Computed values

We ran DFT-r2SCAN on AlAsIn₃N₃ [Cm, No. 8] and found that its formation energy per atom is -0.2 eV/atom. We ran DFT-r2SCAN on Cs₃F₂H₄Na₃ [Amm2, No. 38] and found that its average bond length from Na to its 6 closest atoms is 2.764 Å. We ran B3PW91 on Al4P3Sb [Amm2] (-1.2% uniaxial strain along [100]) and found that its computed smallest direct gap is 1.496 eV. When MgCd2HgS4 [I-42m] is calculated with HLE17, the effective mass of electrons is 0.25 mₑ. We ran MS0 on Mg2SiO4 [Cmc21] (+2.4% biaxial strain in the (001) plane) and found that its computed smallest direct gap is 5.234 eV. Experiment gives unstrained Mg2SiO4 (forsterite, Pnma) a band gap of 8.7 eV (300 K, normal-incidence specular reflectance). When AlCl₄MoO [C2, No. 5] (with the lattice vectors of MoTlOCl₄) is calculated with r2SCAN+rVV10, the magnetic moment per atom is 0.4 Bohr magnetons per atom. We ran DFT-r2SCAN on HgMgSe₄Zn₂ [P4̄m2, No. 115] (under biaxial strain of -1.5% in the (001) plane) and found that its E(ε) − E(0) is 2.166 meV/atom and its mean in-plane stress σ∥ (positive = tensile) is -0.932 GPa. When In2Al2P3As [Pmm2] is calculated with DFT-PBEsol, the lowest ω_opt(Γ) (< 0 if imaginary) is 54.47 cm⁻¹, the isotropic average of the lattice thermal conductivity tensor at 300 K is 19.90 W m⁻¹ K⁻¹ and the κl,avg (300 K, no isotope scattering) is 19.94 W m⁻¹ K⁻¹. When HfInNbTi [P4mm, No. 99] is calculated with DFT-r2SCAN, the atomic volume is 20 Å³/atom. We ran SevenNet-0 (machine-learned potential) on TaRh2B4 [Immm] (+1.5% uniaxial strain along [001], other dimensions held) (remark: doubtful: it relaxed to a cell whose proportions differ from the given one's by over 8%) and found that its E(ε) − E(0) is 2.782 meV/atom and its axial stress under uniaxial loading (tensile positive) is 5.966 GPa. When Ti₃W₅ [I4̄m2, No. 119] is calculated with DFT-r2SCAN, the average DOS within approximately ±0.2 eV of the Fermi level is 1.023 states/eV per atom. When CaHfN₂ [P4/nmm, No. 129] is calculated with DFT-PBEsol, the atomic volume is 15 Å³/atom. When Mg2SbN3 [Cmc21] (on the lattice of Mg2AsN3) is calculated with DFT-PBEsol, the computed electronic band gap is 1.8 eV. We ran DFT-r2SCAN on InPdSr [P6̄m2, No. 187] and found that its formation energy per atom is -0.6 eV/atom. We ran GFN1-xTB (tight binding) on hcp ruthenium (uniaxial strain ε = -1.5% along [112̄0]) and found that its lowest ω_opt(Γ) (< 0 if imaginary) is 155.3 cm⁻¹. When PdNiSn4 [P4/mmm] (at 4 GPa) is calculated with PET-OMat-S (machine-learned potential), the atomic volume is 21 Å³/atom. We ran vdW-DF3-opt1 on Rh3Sn [Pm-3m] (on the lattice of Ni3Sn) and found that its computed electronic band gap is 0.0 eV. When AgBrO₂Sr₂ [R3̄m, No. 166] is calculated with DFT-r2SCAN, the length of lattice vector a is 4.012 Å, the unit-cell edge length c is 29.92 Å, the ρ is 4.717 g/cc and the average nearest-neighbor distance is 2.363 Å. We ran DFT-HSE06 on AlN₄Sc₂Y [R3̄m, No. 166] (under biaxial strain of +1.6% in the (101̄0) plane) and found that its computed smallest direct gap is 2.274 eV, its E(ε) − E(0) is 7.511 meV/atom and its mean in-plane stress σ∥ (positive = tensile) is 6.454 GPa. We ran DFT-PBEsol on ScTiY [I4mm, No. 107] and found that its atomic volume is 23 Å³/atom. When L12 NbRh₃ is calculated with DFT-r2SCAN, the lowest ω_opt(Γ) (< 0 if imaginary) is 147.5 cm⁻¹. When MgO₃P [R3̄, No. 148] is calculated with TASK, the effective mass of electrons is 0.86 mₑ. We ran DFT-PBEsol on As₃Cs₄Mg₂PPb₂ [Fmm2, No. 42] and found that its lowest ω_opt(Γ) (< 0 if imaginary) is -69.61 cm⁻¹. When B2 IrAl [Pm-3m] (+1.5% biaxial strain in the (110) plane) is calculated with MACE-MPA-0 (machine-learned potential), the E(ε) − E(0) is 7.908 meV/atom and the mean in-plane stress σ∥ (positive = tensile) is 5.940 GPa.